Calculated properties

An O atom (neighbours Ga at 1.86 Å (which has 4 O), Zn at 1.99 Å (4 O), In at 2.13 Å (5 O); 1.7 Å from the defect) at an O vacancy (charge +2; the missing O was bonded to 1 In, 1 Ga and 1 Zn; nearest metals Zn at 2.0 Å, In at 2.3 Å, Ga at 2.9 Å, Zn at 3.2 Å and Ga at 3.3 Å) in low-density a-InGaZnO4 (ρ = 4.75 g/cm³) (spectral broadening 1 eV, measured ZnO peak used as the energy calibration standard) was studied in r2SCAN with half a core hole (remark: not checked against measurements; a learned potential made the glass), where its peak cross-section of the O K-edge absorption (1st of 3 peaks) equals 1.19 Mb, its peak cross-section of the O K-edge absorption (2nd of 3 peaks) equals 0.65 Mb and its peak cross-section of the O K-edge absorption (3rd of 3 peaks) equals 0.53 Mb.

A complex of a silicon-on-nitrogen antisite defect and oxygen at an interstitial site in beta-Si3N4 (charge 0, spin 1/2, on the N site with 3 Si at a mean 1.74 Å, about C1 symmetry, nucleus: Si with 4 N at 1.71 to 1.74 Å, 3.44 Å from the atom with the most spin) was studied in hybrid DFT (HSE06) (remark: this charge is never the stable one; the isotropic part lacks core polarization), where its principal ²⁹Si hyperfine value (smallest in size) equals -5.03 MHz, its principal ²⁹Si hyperfine value (middle in size) equals -5.27 MHz and its principal ²⁹Si hyperfine value (largest in size) equals -6.35 MHz.

Within r2SCAN+rVV10, HBr/SiO2(0001) (α-quartz, 3.5 molecules nm⁻² adsorbed on the clean siloxane-bridged surface) (in-plane supercell area: 1.44 nm2) (remark: a rebuilt layer, which a real surface needn't reach) is found to have a shift of the vacuum level from the unmodified surface (against the potential deep in the slab) of -0.59 eV.

An ordered monolayer of the phosphonic acid C8H19O3P (R-PO(OH)2 → RPO3* + H2, R = octyl) on bare Ru(0001) (3.97 molecules per nm², 1 per cell) was studied in optB88-vdW on rev-vdW-DF2 geometries (remark: not checked against measurements), where its reaction energy per molecule (from the uncoated surface and the gas, negative if favourable) equals -2.88 eV.

Within ωB97M-V/SMD//B3LYP-D4, the intermediate in the aqueous cleavage of the Si-O bond of Si(OH)2F-OSi(OH)3 (a cluster model of SiO2) by F⁻ with NH4⁺ (3 further explicit waters, etchant at 1 mol/L, its parts already together, associative path; at this point: adduct) is found to have a Si-O Wiberg bond order (bond to the leaving group) of 0.67, an intrinsic atomic orbital charge on the central Si of 1.94 e and an intrinsic atomic orbital charge on the leaving O of -1.03 e.

WF6 adsorbed on clean TiN(100) (1.16 nm² supercell, gas pressure 10 Pa) was studied in transition-state theory on optB88-vdW//r2SCAN+rVV10 (remark: not checked against measurements), where its log10 of the equilibrium fractional coverage by the intact molecule, ignoring reactions (250 °C) equals 0.0.

the gas-phase ion-pair formation e⁻ + BMe2I → BMeI⁺ + CH3⁻ + e⁻ was studied in r2SCAN-D4//ωB97X-D3(BJ) (remark: not checked against measurements), where its thermochemical threshold energy at 0 K equals 10.84 eV.

Within r2SCAN-D4//ωB97X-D3(BJ), gaseous Zr(CH2tBu)Cl3 (name: trichloro(neopentyl)zirconium) (remark: not checked against measurements) is found to have a vertical ionization energy of 9.22 eV, an adiabatic ionization energy (the cation is rearranged) of 8.42 eV, a vertical electron affinity of 0.60 eV, an adiabatic electron affinity of 1.17 eV and an anion vertical detachment energy of 1.64 eV.

the reaction Ta(NH2)(HI)I* → Ta(NH2)I* + HI* on N-terminated ε-TaN(10-11) was studied in harmonic transition-state theory on optB88-vdW//rev-vdW-DF2 (remark: the same calculation in rev-vdW-DF2 missed its lab check on barriers; only an estimate, as no saddle converged), where its log10 of the forward rate constant in s⁻¹ (200 °C) equals 9.9, its log10 of the forward rate constant in s⁻¹ (300 °C) equals 10.4, its log10 of the forward rate constant in s⁻¹ (400 °C) equals 10.7 and its log10 of the backward rate constant in s⁻¹ (300 °C, per site at unit coverages) equals 6.8.

A complex of a silicon vacancy and a silicon vacancy in Si (charge +1, spin 1/2, about C2h symmetry, nucleus: Si with 4 Si at 2.34 to 2.38 Å, 3.86 Å from the atom with the most spin, mean of 4 alike) was studied in DD-PBE0 on HSE06 geometries (remark: the ground state is unsure; not the lowest state that a search found; the isotropic part lacks core polarization), where its isotropic ²⁹Si hyperfine coupling a equals -17.0 MHz and its axial ²⁹Si hyperfine coupling b (A∥ = a + 2b) equals -1.83 MHz.

Within PBEsol (partly with r2SCAN force constants) + T-matrix and Boltzmann transport, a phosphorus substitutional on nitrogen in AlN (defect charge +1, spin moment 1 μ_B, 1×10²⁰ defects per cm³, phonon-electron scattering not included) (remark: the same calculation in r2SCAN missed its lab check on dopants that give free carriers; the defect's scattering is probably a little low; leaves out scattering by the defect's spin or reorientation; sensitive to a small gap between the defect's levels) is found to have a mean phonon-defect scattering rate from the force-constant change alone (2 THz) of 8.6 ns⁻¹, a mean phonon-defect scattering rate from the force-constant change alone (3 THz) of 68 ns⁻¹, a mean phonon-defect scattering rate from the force-constant change alone (4 THz) of 220 ns⁻¹, a mean phonon-defect scattering rate from the force-constant change alone (6 THz) of 200 ns⁻¹, a mean phonon-defect scattering rate from the force-constant change alone (8 THz) of 160 ns⁻¹ and a mean phonon-defect scattering rate from the force-constant change alone (12 THz) of 100 ns⁻¹.

Within PBEsol at r2SCAN's lattice, C on O's site in alpha-Al2O3 (R-3c) (charge -1, C2 symmetry) is found to have a mean distance from C to 2 Al neighbours (for the defect's C) of 1.879 Å.